Computed values

According to DFT (r2SCAN), Au substituting for Ni in WNi4 [C2/m] (1 in 24) has a near-Fermi-level density of states (DOS, window half-width ≈ 0.4 eV) of 0.925 states/eV per atom.

According to hybrid DFT (HSE06), a silver dopant on a zinc site (AgZn) in CaZnIn [P31m] (1-in-9 replacement) has a near-Fermi-level density of states (DOS, window half-width ≈ 0.4 eV) of 0.486 states/eV per atom.

According to hybrid DFT (HSE06), a zinc dopant on an aluminum site (ZnAl) in HfTiAl<sub>4</sub> [F-43m] (1-in-32 replacement) has a near-Fermi-level density of states (DOS, window half-width ≈ 0.4 eV) of 0.283 states/eV per atom.

According to DFT (r2SCAN), a bromine dopant on an oxygen site (BrO) (next to 2 Cu) in Ba<sub>2</sub>CuO<sub>3</sub> [Immm] (1-in-15 replacement) has a near-Fermi-level density of states (DOS, window half-width ≈ 0.4 eV) of 0.101 states/eV per atom.

According to hybrid DFT (HSE06), a neutral germanium monovacancy (VGe) (site 2 of 5) in Ba<sub>7</sub>Al<sub>4</sub>Ge<sub>9</sub> [Fmm2] (calculated in a cell of 40 atoms) has a near-Fermi-level density of states (DOS, window half-width ≈ 0.4 eV) of 0.303 states/eV per atom.

At the DFT-LDA level, VPt<sub>3</sub>Te<sub>8</sub> [P-3m1] shows a near-Fermi-level density of states (DOS, window half-width ≈ 0.4 eV) of 0.550 states/eV per atom, a spin polarisation near the Fermi level of 40.44 % and a maximum atom-resolved spin moment of 1.719 μB.

At the BEEF-vdW level, Au2Ag7InSn2 [P3m1] shows a near-Fermi-level density of states (DOS, window half-width ≈ 0.4 eV) of 0.303 states/eV per atom.

According to rev-vdW-DF2, K<sub>2</sub>HfTaO<sub>6</sub> [Fm-3m] has a near-Fermi-level density of states (DOS, window half-width ≈ 0.4 eV) of 0.452 states/eV per atom.

According to DFT (r2SCAN), FeCo<sub>4</sub> [P-3m1] has a near-Fermi-level density of states (DOS, window half-width ≈ 0.4 eV) of 0.747 states/eV per atom, a spin polarisation near the Fermi level of -66.10 % and a maximum atom-resolved spin moment of 2.843 μB.

At the r2SCAN+SOC level, Hf<sub>3</sub>RhCu<sub>2</sub>Al<sub>3</sub> [P31m] shows a near-Fermi-level density of states (DOS, window half-width ≈ 0.4 eV) of 0.574 states/eV per atom.

At the hybrid DFT (HSE06) level, a neutral gold-on-silver antisite defect (AuAg) (site 6 of 7) in AuAg<sub>14</sub>Zn [Amm2] (calculated in a cell of 32 atoms) shows a near-Fermi-level density of states (DOS, window half-width ≈ 0.4 eV) of 0.216 states/eV per atom.

At the vdW-DF-cx level, a neutral C vacancy (site 1 of 3) in monoclinic V6C5 [C2/m] (33-atom cell) shows a near-Fermi-level density of states (DOS, window half-width ≈ 0.4 eV) of 0.519 states/eV per atom.

At the DFT-LDA level, a bromine dopant on a boron site (BrB) in manganese diboride [P6/mmm] (1-in-16 replacement) shows a near-Fermi-level density of states (DOS, window half-width ≈ 0.4 eV) of 0.488 states/eV per atom, a spin polarisation near the Fermi level of -11.80 %, a cell spin magnetic moment of 2.514 μB and a maximum atom-resolved spin moment of 2.607 μB.

According to rVV10, TiPt<sub>4</sub>S<sub>10</sub> [P-3m1] has a near-Fermi-level density of states (DOS, window half-width ≈ 0.4 eV) of 0.193 states/eV per atom.

According to HISS, Ti<sub>3</sub>PdAl<sub>2</sub> [Cmmm] has a near-Fermi-level density of states (DOS, window half-width ≈ 0.4 eV) of 0.644 states/eV per atom.

According to rVV10, As substituting for Se (site 3 of 3) in Ta2PdSe6 [C2/m] (1 in 30) has a near-Fermi-level density of states (DOS, window half-width ≈ 0.4 eV) of 0.245 states/eV per atom.